First-principles data

Q: What does RPBE//r2SCAN+rVV10 give for the reaction Mg (adatom) + Al (top layer) → Mg (top layer) + Al (adatom) (incorporation of an adatom) on clean AlN(11-20) (1.07 nm² cell) (remark: not checked against measurements)?
A: The incorporation energy (negative if favourable) is 0.52 eV.

Q: What does ωB97M-V//ωB97X-D3(BJ) give for the reactant-side complex (gas-phase protolysis, Al(CH3)2Cl + HCl → Al(CH3)Cl2 + CH4) (singlet spin state) (remark: not checked against measurements)?
A: The enthalpy at 298 K relative to the separated reactants is -27.8 kJ/mol.

Q: What does rev-vdW-DF2//r2SCAN+rVV10 give for the reaction N-H* + Hf(MeCp)2Me(OMe) → N-Hf(MeCp)2(OMe)* + CH4 (Hf(MeCp)2Me(OMe) = methoxo(methyl)bis(methylcyclopentadienyl)hafnium) on amorphous Si3N4 film surface with NH2 and NH site densities of 4.3 and 4.3 nm⁻², respectively (slab cell with a surface area of 1.16 nm²) (remark: r2SCAN+rVV10 missed its lab check on barriers; its edge-sharing tetrahedra may be unusually reactive; one patch of a glass that a learned potential made; the slab has a lower form)?
A: The activation barrier (from the adsorbed state) is 1.10 eV and the transition-state energy (relative to the separated reactants) is 0.18 eV.

Task: estimate the ωB97M-V//ωB97X-D3(BJ) result for I⁻ production by DEA to gas-phase GeHI3 with GeHI2 as the neutral fragment (remark: not checked against measurements).
Answer: thermochemical threshold energy at 0 K -0.49 eV

Task: estimate the rev-vdW-DF2//r2SCAN+rVV10 result for the reaction HfCl4 → HfCl3* + Cl* at a full inhibitor layer of pentanenitrile (bound by BuCN → C5H8N* + ½ H2; 2.5 per nm²), less one molecule per cell, on bare (0001) face of ruthenium (slab cell with a surface area of 1.57 nm²) (remark: not checked against measurements; other bonds change too).
Answer: transition-state energy (relative to the separated reactants) -2.87 eV, activation barrier (from the adsorbed state) 0.17 eV, shift of the transition-state energy by the inhibitor (inhibited less uninhibited surface, each at its best site) -0.55 eV and reaction energy (from the separated reactants to the adsorbed products) -2.91 eV

Q: What does optB88-vdW//rev-vdW-DF2 give for dissociation of adsorbed CH3CH2CH3 into CH3CH2CH2* and H* on Si-terminated TaSi2(10-12) (remark: the same calculation in rev-vdW-DF2 missed its lab check)?
A: The activation barrier from the adsorbed reactant is 1.35 eV and the energy of the transition state relative to the gas-phase reactant is 0.95 eV.

Q: What does RPBE//r2SCAN+rVV10 give for the etch step I2(g) → I (on its neighbour I) + I (on the site's own Ge), with the surface's Ge-I parted, which frees I2 (the first reaction of I2 near the Ge-Si back bond of (*Si)GeI3) on Si(111) terminated with one H per outermost Si atom (A = 1.15 nm² per surface cell) (remark: not checked against measurements)?
A: The adsorption energy before reaction (negative if bound) is 0.14 eV and the reaction energy (from the separated reactants to the product) is 0.12 eV.

Task: estimate the HSE06 on r2SCAN geometries result for an O atom (bonded to 4 In; 2.95 Å from the defect) at interstitial H (charge +1; as a hydroxyl; nearest metals In at 2.6 Å, In at 2.7 Å, In at 2.9 Å, In at 3.0 Å and In at 3.2 Å) in a-InZnO (In:Zn = 5:1) (remark: such values missed their lab check; a learned potential made the glass).
Answer: quadrupole coupling C_Q of ¹⁷O 3.15 MHz

Task: estimate the optB88-vdW//rev-vdW-DF2 result for a layer of adsorbed CH3 on aluminum-terminated Al3Ti (110) (lateral cell area: 1.4 nm²) (remark: not checked against measurements; the surface itself rearranges; at best metastable in rev-vdW-DF2; may be far too high, as forms that rebuild the surface were set aside).
Answer: mean adsorption energy per adsorbate (negative if bound) (11.4 per nm²) -1.60 eV, mean adsorption energy per adsorbate (negative if bound) (12.9 per nm²) -1.47 eV and mean adsorption energy per adsorbate (negative if bound) (13.6 per nm²) -1.42 eV

Q: What does r2SCAN + harmonic transition-state theory give for I_i diffusion in CuAl2 (I4/mcm) (iodine substitutes for and ejects a lattice aluminum atom during migration, along [001], where diffusion is fastest) (remark: not checked against measurements; the small cell strains the interstitial, raising its energy; the small cell strains the saddle, raising its energy; the whole cell distorts at a saddle, so it may depend much on the cell's size; one saddle of the network is mostly a move of host atoms, with an assumed prefactor; most of the impurity would be trapped at vacancies, so a measured diffusivity would be lower)?
A: The log10 of the diffusivity in m²/s (100 °C) is -15.8, the log10 of the diffusivity in m²/s (400 °C) is -12.1, the log10 of the diffusivity in m²/s (800 °C) is -10.3, the activation energy of diffusion (Arrhenius slope at 400 °C) is 0.62 eV and the log10 of the diffusion prefactor D0 in m²/s (400 °C) is -7.4.

Q: What does binary-encounter-Bethe (BEB) theory on Hartree-Fock orbitals with an ωB97M-V threshold give for gaseous W(NH3) (name: amminetungsten) (remark: not checked against measurements; Hartree-Fock's electronic state may differ from DFT's)?
A: The total electron-impact ionization cross section at 50 eV is 10.5 Å², the total electron-impact ionization cross section at 70 eV is 10.3 Å², the total electron-impact ionization cross section at 100 eV is 9.59 Å², the total electron-impact ionization cross section at 200 eV is 7.25 Å², the total electron-impact ionization cross section at 500 eV is 4.14 Å² and the total electron-impact ionization cross section at 1000 eV is 2.49 Å².

Task: estimate the rev-vdW-DF2 result for Th2S3-type Ti2O3.
Answer: energy of a R-3c structure above this one 0.007 eV/atom

Task: estimate the RPBE-D3//r2SCAN+rVV10 result for tBuNH2 adsorbed on α-cristobalite SiO2(101) with 2.4 OSiMe3 and 2.4 OH per nm² (non-dissociative adsorption, θ = 0.61 nm⁻²) (remark: not checked against measurements; distant slab atoms move, so it may depend on the cell's size; one of several forms of this termination).
Answer: adsorption energy (negative if bound) -0.57 eV

Task: estimate the r2SCAN + SOC result for Hf2Ga3 (Fdd2) (after r2SCAN structural relaxation, unit cell with c < a < b).
Answer: product ρλ of resistivity and mean free path (constant mean free path, along a) 22.6 ×10⁻¹⁶ Ω m², product ρλ of resistivity and mean free path (constant mean free path, along b) 25.3 ×10⁻¹⁶ Ω m², product ρλ of resistivity and mean free path (constant mean free path, along c) 13.3 ×10⁻¹⁶ Ω m² and product ρλ of resistivity and mean free path (constant mean free path, from the conductivity's mean over directions) 18.9 ×10⁻¹⁶ Ω m²

Q: What does PBE0-D3(BJ)//ωB97X-D3(BJ) give for gaseous NHBr (name: bromohydridonitrogen) (remark: not checked against measurements; a ground state's spin is unsure)?
A: The adiabatic ionization energy is 10.11 eV.

Q: What does LAK ΔSCF on r2SCAN geometries give for an O atom (of a hydroxyl; neighbours Ga at 1.89 Å (which has 5 O), In at 2.09 Å (5 O); H at 1.013 Å; 1.01 Å from the defect) at an O vacancy holding two H (charge +2; as one H on metal and a hydroxyl; the missing O was bonded to 2 In and 1 Zn; nearest metals In at 2.0 Å, In at 2.3 Å, Zn at 2.7 Å, Ga at 3.4 Å and Ga at 3.6 Å) in amorphous-phase InGaZnO4 (remark: a learned potential made the glass; the structure isn't a minimum in HSE06; without the cell's charged background, about 0.2 eV higher per unit of positive charge)?
A: The core-level O 1s binding-energy shift (relative to its element's mean in the defect-free film) is 1.18 eV.

Task: estimate the transition-state theory on optB88-vdW//r2SCAN+rVV10 result for the reaction AcOH → OAc* + H* (by O-H scission; AcOH = acetic acid) on hydroxylated monoclinic ZrO2 (-111) surface with a bridging OH density of 4.5 nm⁻² (1.33 nm² supercell, gas pressure 10 Pa) (remark: r2SCAN+rVV10 missed its lab check on sticking probabilities; includes a rearrangement of the surface; no saddle was found; the product can fall back, so it assumes a further step that takes 1 s; with estimated vibrations).
Answer: log10 of the net rate per site in s⁻¹, ignoring competing reactions (150 °C) 2.4, log10 of the net rate per site in s⁻¹, ignoring competing reactions (250 °C) -0.5, log10 of the net rate per site in s⁻¹, ignoring competing reactions (350 °C) -2.4 and log10 of the net rate per site in s⁻¹, ignoring competing reactions (450 °C) -3.8

Q: What does r2SCAN+rVV10 give for GaN (wurtzite), B content 16.7% of cation sites ((0001) film, +2% epitaxial strain, one Ga40B8N48 SQS supercell) (remark: not checked against measurements)?
A: The electromechanical coupling kt² is 2.2 %.

Task: estimate the detailed balance with unit sticking on r2SCAN+rVV10//rev-vdW-DF2 result for adsorbed CH3I on Al/Rh-terminated RhAl(110) (remark: the same calculation in rev-vdW-DF2 missed its lab check on binding energies).
Answer: log10 of the desorption rate constant in s⁻¹ (200 °C) 4.7, log10 of the desorption rate constant in s⁻¹ (300 °C) 6.4 and log10 of the desorption rate constant in s⁻¹ (400 °C) 7.6

Task: estimate the DD-PBE0 result for hydrogen interstitial defect in amorphous In-Ga-Zn oxide of metal composition In:Ga:Zn = 1:4:1 (sample #2, 174 atoms) (remark: a learned potential made the glass; the activation energy is too high, to judge by measurements).
Answer: long-range migration barrier from the deepest site (charge +1) 1.47 eV

Q: What does ωB97M-V//ωB97X-D3(BJ) give for H⁻ production by DEA to gas-phase GeH2F2 with GeHF2 as the neutral fragment (remark: not checked against measurements)?
A: The thermochemical threshold energy at 0 K is 2.73 eV.

Task: estimate the PBEsol on r2SCAN+rVV10 geometries result for SrTiO3 perovskite (2 Na_Sr + 1 O vacancy per 4 f.u.) (lowest-energy configuration found, zero stress, space group Cm, pseudocubic axes with a ≤ b ≤ c) (remark: not checked against measurements).
Answer: mean Born effective charge of Ti along a 6.23 e, mean Born effective charge of Ti along b 5.37 e, mean Born effective charge of Ti along c 4.81 e, mean Born effective charge of O along a -2.90 e, mean Born effective charge of O along b -2.62 e and mean Born effective charge of O along c -2.42 e

Task: estimate the B2GP-PLYP-D3(BJ)//ωB97X-D3(BJ) result for the electron-induced loss of a singly charged hydrogen cation from gas-phase SiHCl3 leaving neutral SiCl3 and 2 free electrons (remark: not checked against measurements).
Answer: thermochemical threshold energy at 0 K 17.38 eV

Task: estimate the r2SCAN + SOC + Boltzmann transport with a constant mean free path result for Mg2Rh (I4/mmm) (r2SCAN-relaxed structure) (remark: the same calculation in r2SCAN missed its lab check).
Answer: apparent carrier density from the size of the mean Hall coefficient at 295 K 3.88 ×10²² cm⁻³ and Hall mobility at 295 K per nm of mean free path 1.22 cm²/(V s)

Q: What does HSE06 give for the carbon interstitial (C_i) in the vicinity of the SiO2–4H-SiC(11-20) interface (0.9 Å into the 4H-SiC from interface 1, bonded to 1 C + 2 Si at charge +2, bonded to 1 C + 3 Si at charge -2, Fermi level at the VBM of 4H-SiC, against graphite) (remark: one site in one model; not converged with the cell's size; not checked against measurements)?
A: The formation energy (charge -2) is 10.19 eV.

Q: What does harmonic transition-state theory on optB88-vdW//rev-vdW-DF2 give for the splitting of surface-bound SiH2F2 into surface-bound SiHF2 and one hydrogen adatom on the nickel/silicon-terminated (010) face of NiSi (b the shortest axis, c the longest) (remark: the same calculation in rev-vdW-DF2 missed its lab check on barriers)?
A: The log10 of the forward rate constant in s⁻¹ (200 °C) is 11.9, the log10 of the forward rate constant in s⁻¹ (300 °C) is 12.2, the log10 of the forward rate constant in s⁻¹ (400 °C) is 12.4, the log10 of the backward rate constant in s⁻¹ (300 °C, per site at unit coverages) is 7.4 and the log10 of the reaction probability per collision from the gas (300 °C) is 0.0.

Q: What does r2SCAN on HSE06 geometries give for nitrogen in an interstitial position (N_i) in c-In2O3 (charge +1, spin 1, about C1 symmetry, nucleus: In with 5 O at 2.08 to 2.20 Å and 1 N at 2.25 Å, 2.25 Å from the atom with the most spin) (remark: the isotropic part lacks core polarization)?
A: The isotropic ¹¹⁵In hyperfine coupling a is 18.4 MHz and the axial ¹¹⁵In hyperfine coupling b (A∥ = a + 2b) is 10.0 MHz.

Task: estimate the HSE06 result for substitutional carbon on the oxygen site (CO) in tetragonal HfO2 (each chemical potential set to the energy per atom of the pure element) (remark: not checked against measurements).
Answer: formation energy with Fermi level at valence band top (charge -2) 14.99 eV

Q: What does harmonic transition-state theory on RPBE//rev-vdW-DF2 give for the reaction SiH2N(C(CH3)(NCH3))(CH3)* → Me-amd* + SiH2* on Sc/Si-terminated ScSi(010) (axes c < a < b) (Me-amd: N,N'-dimethylacetamidinate) (remark: the program warned about an electronic state)?
A: The log10 of the forward rate constant in s⁻¹ (200 °C) is 12.2, the log10 of the forward rate constant in s⁻¹ (300 °C) is 12.3, the log10 of the forward rate constant in s⁻¹ (400 °C) is 12.4 and the log10 of the backward rate constant in s⁻¹ (300 °C, per site at unit coverages) is 1.8.

Q: What does r²SCAN give for substitutional carbon on the aluminum site complexed with substitutional gallium on the aluminum site (CAl–GaAl) in corundum (Al2O3) (charge state +1)?
A: The Bader charge of O (one atom 1.1 Å from the defect's centre) is -1.37 e, the Bader charge of O (one atom 1.7 Å from the defect's centre) is -1.50 e, the Bader charge of O (one atom 2.0 Å from the defect's centre) is -1.39 e, the Bader charge of O (one atom 2.1 Å from the defect's centre) is -1.61 e, the Bader charge of O (one atom 2.6 Å from the defect's centre) is -1.65 e and the Bader charge of O (one atom 2.7 Å from the defect's centre, the lower in value of 2 sorts there) is -1.56 e.

Q: What does PBE0-D3(BJ)//ωB97X-D3(BJ) give for the gas-phase electron-impact dissociative ionization e + FeF(CO) → Fe(CO)⁺ + F + 2e (remark: not checked against measurements)?
A: The thermochemical threshold energy at 0 K is 12.28 eV.

Q: What does HSE06 on r2SCAN geometries give for 3C-SiC (F-43m) with Bi on 3.7% of the C sites (1.8×10²¹ cm⁻³) (periodic array of neutral dopants, at the undoped r2SCAN lattice, no spin-orbit coupling) (remark: not checked against measurements)?
A: The number of free electrons per dopant is 1 and the theoretical band gap of the undoped host is 2.224 eV.